Calculations on an O atom (neighbours In at 2.00 Å (which has 4 O), In at 2.02 Å (4 O); 1.95 Å from the defect) with the most spin in its sphere at an O vacancy holding one H (charge 0; as H on metal; the missing O was bonded to 3 In; nearest metals In at 2.2 Å, In at 2.3 Å, In at 2.4 Å, Zn at 3.2 Å and In at 3.7 Å) in a-InGaZnO4 at a low density of 4.75 g/cm³ with DFT-r2SCAN (remark: not checked against measurements; a learned potential made the glass; it may ionize in a larger cell; this form is never the stable one in HSE06) yield a ¹⁷O a_iso of -41.0 MHz, a smallest-magnitude ¹⁷O A-tensor principal component of -6.0 MHz, an oxygen-17 principal hyperfine parameter A of intermediate magnitude of -7.0 MHz and a principal value of A(¹⁷O) with the largest magnitude of -110 MHz.